Computed values

OH-terminated α-cristobalite SiO<sub>2</sub>(101) with 4.9 single Si-OH groups per nm², band of the O-H stretch of weakly hydrogen-bonded OH bonded to Si (the lower in wavenumber of 2 such; one mode per cell) at the reacting site before the step O-H* + Hf(NEtMe)4 → O-Hf(NEtMe)3* + HNEtMe, in-plane cell area of 1.6 nm²
functional: r2SCAN+rVV10
remark: such values missed their lab check in r2SCAN+rVV10; rough for a hydrogen-bonded group
anharmonic vibrational frequency in the Morse approximation: 3500 cm-1

NH<sub>2</sub>/NH-terminated β-Si<sub>3</sub>N<sub>4</sub>(0001) (6.0 NH<sub>2</sub> nm⁻², 6.0 NH nm⁻²), band of the N-H stretch of weakly hydrogen-bonded NH bonded to two Si (2 modes per cell) at the reacting site before the step Ru(dmbd)(CO)3 → Ru(dmbd)(CO)2* + CO (dmbd = 2,3-dimethylbutadiene), in-plane cell area of 1.5 nm²
functional: r2SCAN+rVV10
remark: such values missed their lab check in r2SCAN+rVV10; rough for a hydrogen-bonded group
anharmonic vibrational frequency in the Morse approximation: 3222 cm-1